Simulation summary

Within r2SCAN with HSE06 band edges, the S_As defect in luzonite AlGa3As4 (ordered alloy, elemental reference states for all atomic chemical potentials) (remark: not checked against measurements) is found to have a formation energy ΔEf with the Fermi level at the center of the bandgap of -0.22 eV and a stable charge state q at midgap EF of 1 e.
The etch step I2(g) → I (on the site's neighbour I) + I (on the site's neighbour Si), with the surface's Si-Si (the named bond) parted (the first reaction of I2 near the Si-Si chain bond of (*Si)(*SiH)SiI2; once the site has reacted with 1 HI) on Si(110), with one H on each top Si atom (1.25 nm² cell) was studied in transition-state theory on RPBE//r2SCAN+rVV10 (remark: r2SCAN+rVV10 missed its lab check on barriers; a barrierless path may exist; a lower path may exist; another bond may react more easily), where its common logarithm of the rate in s⁻¹ per empty site for crossing the barrier from the gas at 1 Torr and 25 °C equals -21.6, its common logarithm of the rate in s⁻¹ per empty site for crossing the barrier from the gas at 1 Torr and 250 °C equals -11.3 and its common logarithm of the rate in s⁻¹ per empty site for crossing the barrier from the gas at 1 Torr and 600 °C equals -5.7.
Within r2SCAN + T-matrix and Boltzmann transport, the Si_i defect in bixbyite In2O3 (defect charge +4, carrier-phonon scattering not included) (remark: this method missed its lab check on dopants that give free carriers; the defect's scattering is probably a little low) is found to have a critical defect concentration for a 10% drop in κL at room temperature of 1.3e+19 cm^-3 and a critical defect concentration for a 50% drop in κL at room temperature of 2.3e+20 cm^-3.
V_O + Se near the interface of a-Al2O3 on a-InGaZnO4 (z = 0.2 Å into amorphous InGaZnO4, with z = 0 at interface 1) was studied in DFT-r2SCAN (remark: one site in one model; a metastable level in HSE06; the glass itself may hold the carrier; the passivant doesn't stay bonded at the defect; includes a wider rearrangement of the stack; an unsure charge correction; its depth differs with its charge; the same calculation in HSE06 missed its lab check), where its thermodynamic charge-state transition energy (+6/+5) measured from the valence band top of amorphous InGaZnO4 equals 0.48 eV and its thermodynamic charge-state transition energy (+3/+2) measured from the valence band top of amorphous InGaZnO4 equals 0.53 eV.
a single Al adatom at a B step (with a triangular microfacet), with Co in every second site of its edge, of Al(111) was studied in transition-state theory on r2SCAN+rVV10 with PBEsol's prefactor (remark: this method missed its lab check on barriers; the adatom is metastable, as it's lower once it enters or rearranges the surface; the slab's magnetism may be an artefact; the clean slab's structure differs between functionals; the added element's arrangement is assumed; only a scale, as the barrier is under 3 kT), where its interlayer mass-transport rate per path, hopping mechanism, downward, at 250 °C equals 2.1e+11 s⁻¹ and its interlayer mass-transport rate per path, hopping mechanism, downward, at 400 °C equals 3.9e+11 s⁻¹.
Within DFT-r2SCAN, polar orthorhombic (Pca21) ZrO2 with Ga on 6.25% of the cation sites and compensating vacancies on 1.56% of the O sites ((001) film at +1% biaxial strain, one quasi-random Zr30Ga2O63 cell, uniform polarization reversal with oxygen crossing the cation planes, through Pbcm) (remark: not checked against measurements) is found to have a ferroelectric switching barrier of 155.4 meV per formula unit, an energy of the polarization-reversed state with respect to the starting state, for a fixed dopant arrangement of 8.8 meV per formula unit and a spontaneous polarization Ps (half the switched charge along c) of 74.8 μC cm⁻².
Sr on Cd's site in zinc-blende CdTe [F-43m] was studied in r2SCAN+rVV10 with HSE06 band edges, where its only stable charge state q equals 0.00 e.
perovskite-phase SrHfO3 with 1 bismuth and 1 lithium co-substituted for strontium in every 8 formula units (min-energy config. found, stress = 0, SG Pm) was studied in DD-PBE0 on r2SCAN+rVV10 geometries (remark: not checked against measurements), where its calculated bandgap equals 6.0 eV.
Within DFT-PBEsol, random substitution of ruthenium by tin in hexagonal Ru [P63/mmc] (6.2 for every 100 atomic sites of the perfect crystal) is found to have a root-mean-square displacement of atoms from their ideal lattice positions of 0.07 Å and a maximum principal strain across cells, referenced to the volume-matched perfect crystal, with an uncertainty of up to 2 percentage points of 0.5 %.
the homogeneous gas reaction in which Rh(CH2CHCH2)3 and TiCl4 swap ligands to yield Rh(CH2CHCH2)2Cl and Ti(CH2CHCH2)Cl3 was studied in ωB97X-D3(BJ), where its first reactant's reacting Rh–C bond length equals 2.13 Å, its Mayer bond order of the first reactant's reacting rhodium–carbon bond equals 1.77, its Rh Hirshfeld charge (first reactant) equals 0.39 e, its length of the reacting Ti–Cl bond in the second reactant equals 2.16 Å, its BO_Mayer(Ti–Cl) of the reacting bond in reactant 2 equals 1.20 and its q(Ti) (Hirshfeld, second reactant) equals 0.42 e.
An O atom (neighbours Ga at 1.90 Å (which has 4 O), Ga at 2.02 Å (6 O), In at 2.08 Å (5 O), In at 2.49 Å (6 O)) in amorphous indium-gallium oxide (1:2 In:Ga) (defect-free, melt-quenched sample 6, broadened by 1 eV, energy scale aligned to the experimental peak of ZnO) was studied in r2SCAN with a full core hole (remark: such values missed their lab check; a learned potential made the glass), where its O K-edge onset energy (σ = 0.25 Mb) equals 532.38 eV, its O K-edge XAS centroid (528–548 eV) equals 538.66 eV, its O K-edge XAS peak position (1st of 3 peaks) equals 534.5 eV, its O K-edge photoabsorption peak location (no. 2 of 3) equals 536.6 eV and its photon energy at the 3rd of 3 O K-edge absorption maxima equals 538.8 eV.
Within PBEsol ΔSCF on HSE06 geometries, a Ga atom (bonded to 3 N at 1.94 to 1.97 Å and 1 S at 2.27 Å; bonded to the added S; 1.5 Å into the Al0.25Ga0.75N from the interface at the N face (000-1) of Al0.25Ga0.75N) at an N dangling bond (backed by three Ga) with S in place of the N (charge 0; 0.5 Å into the Al0.25Ga0.75N from the interface at the N face (000-1) of Al0.25Ga0.75N) in a stack of Al2O3 film on the Al0.25Ga0.75N(0001) substrate (remark: atoms' shifts narrowly missed their lab check; one small model of the interface; the glass has partly ordered) is found to have a Ga 2p BE shift vs. the same atom without the defect of 0.06 eV, an initial-state component of the Ga 2p CLS vs. the same atom in the defect-free cell of 0.23 eV and a core-hole screening contribution to the Ga 2p shift with respect to the same atom in the absence of the defect of -0.17 eV.
Within LAK on r2SCAN geometries, an O atom (bonded to 3 Ga; 2.86 Å from the defect) at interstitial H (charge -1; as a hydroxyl; nearest metals Ga at 2.5 Å, Zn at 2.5 Å, Ga at 2.5 Å, Ga at 2.7 Å and Ga at 2.8 Å) in amorphous gallium-zinc oxide (2:1 Ga:Zn) (remark: such values missed their lab check; a learned potential made the glass; metals trap two of the electrons) is found to have a ¹⁷O quadrupolar coupling constant C_Q of 5.29 MHz.
The N_B–Al_B pair in h-BN [P63/mmc] (experimental lattice constants, q = 0) was studied in DFT-r2SCAN, where its N Bader charge (one atom, 0.8 Å from the defect center) equals -1.46 e, its N Bader charge (one atom, 1.4 Å from the defect center) equals 0.01 e, its N Bader charge (one atom, 1.9 Å from the defect center) equals -1.50 e, its N Bader charge (one atom, 2.1 Å from the defect center) equals -2.25 e, its q_Bader(B) averaged over 2 atoms 2.2 Å from the defect center equals 2.21 e and its N Bader charge (one atom, 2.6 Å from the defect center) equals -1.50 e.
The Li_Sc defect in cubic Sc2O3 [Ia-3] (Wyckoff 8a site, 6-fold coordinated by O, mean neighbour distance 2.12 Å) was studied in DD-RSH-CAM (remark: a further charge may be stable), where its highest thermodynamically stable charge state equals 3 e and its lowest stable net charge equals -2 e.
Within DFT-HSE06, a Ga-site vacancy with H added, near the interface of pseudomorphic Al0.25Ga0.75N on GaN(0001) (4.2 Å into the Al0.25Ga0.75N from interface 1, the Ga face, (0001), of GaN against Al0.25Ga0.75N) (remark: one site in one model; the defect moves or rebonds away from this site) is found to have a net spin moment of the cell at charge +2 of 0.00 Bohr magnetons, a nearest-neighbour distance of the H atom (H–N), q = +2 of 1.066 Å and an IAO charge of the H atom, charge state +2 of 0.30 e.